DFT results

Formula; Case; Functional; Remark; Result
(101)-oriented alpha-cristobalite SiO2 with 4.9 Q3 Si-OH surface sites per nm²; "band of the bend of OH bonded to Si (mixed with the Si-O stretch of OH bonded to Si; motion of the slab's own bonds; 5 modes per cell) at the reacting site after the step O-SiMe3* + Al2Me6 → O-Al2Me5* + SiMe4 (earlier: SiMe3(NMe2) binds at O-H and loses NMe2 as HNMe2), cell covering 1.6 square nanometres"; r²SCAN+rVV10; "such values missed their lab check in r2SCAN+rVV10; the product may have lower forms"; "harmonic frequency ω of the band's lowest-frequency mode 844 1/cm; position of the band's highest-lying mode in the harmonic approximation 906 1/cm; harmonic frequency (E ⊥ surface) 893 1/cm; IR frequency in the harmonic approximation, with the E-field along the surface 872 1/cm"
amorphous Zn2SiO4; reaction Zn-O + H2 → Zn-H + H-O of one molecule with one Zn-O bond, mean over 3 typical bonds; r²SCAN+rVV10; "barely checked against measurements; a learned potential made the glass; probably about 0.2 eV too low, to judge by coupled cluster on molecules; the search is unsure in glasses with a metal; reducing the cations instead may be far more favourable; at some sites a higher saddle may lie on the way"; energy of the transition state with respect to the separated reactants (free molecule and glass) 1.71 eV